Calculated properties

F2 adsorbed on Si(111), with one H on each top Si atom (coverage 0.87 per nm², reacted: split into 2 × F (on Si), 1 F-F bond opened) was studied in r2SCAN+rVV10, where its nonlocal dispersion contribution to the adsorption energy equals -0.10 eV.